DFT results

tetragonal Ta2MoFe (space group #123) was studied in PBEsol+DMFT, where its largest persistent d-electron local moment in the paramagnet equals 0.455 μB, its largest instantaneous d-shell moment m_inst equals 1.776 μB and its quasiparticle mass enhancement factor m*/mb equals 1.471.
orthorhombic LaZrMn4 (space group #51) ((2,2) superlattice) was studied in PBEsol+DMFT, where its largest persistent d-electron local moment in the paramagnet equals 2.295 μB and its largest instantaneous d-shell moment m_inst equals 2.873 μB.
Within PBEsol+DMFT, Fe3Pd2Pt2Ni (space group I4mm) (1 + 1 superlattice) is found to have a largest persistent d-electron local moment in the paramagnet of 2.757 μB and a largest instantaneous d-shell moment m_inst of 2.916 μB.
orthorhombic NbCrB3 (space group #38) ((1,1) superlattice) was studied in PBEsol+DMFT, where its largest persistent d-electron local moment in the paramagnet equals 0.879 μB, its largest instantaneous d-shell moment m_inst equals 2.093 μB and its quasiparticle mass enhancement factor m*/mb equals 1.694.